According to r²SCAN+SOC, a substitutional Ta impurity at the vanadium site (Ta_V) in Cr3Si-type PtV₃ (substituted fraction x = 1/24) has a density of states within about 0.4 eV of the Fermi energy of 1.128 states/eV per atom.
According to HISS, a neutral C interstitial defect (Cᵢ) in Al₆NiCo₃Ru₂ (space group Pmmm, #47) (supercell of 24 atoms) has a density of states within about 0.4 eV of the Fermi energy of 0.189 states/eV per atom, a spin polarization around the Fermi energy of 2.46 %, a total spin magnetic moment of the cell of 6.144 Bohr magnetons and a largest local magnetic moment (spin contribution) of 1.310 Bohr magnetons.
At the vdW-DF-cx level, a substitutional Cl impurity at the O site (ClO) (site 1 of 2) in MoFeMn₂O₆ (space group R3, #146) (substituted fraction x = 1/24) (remark: doubtful) shows a density of states within about 0.4 eV of the Fermi energy of 0.589 states/eV per atom, a spin polarization around the Fermi energy of -36.42 %, a total spin magnetic moment of the cell of 40.35 Bohr magnetons and a largest local magnetic moment (spin contribution) of 3.893 Bohr magnetons.
At the HSE level, a neutral Si vacancy (next to 2 Hf, 6 Ni and 1 Ti) in Hf2TiNi4Si4 (space group Immm) (33-atom cell) shows a density of states within about 0.4 eV of the Fermi energy of 0.310 states/eV per atom.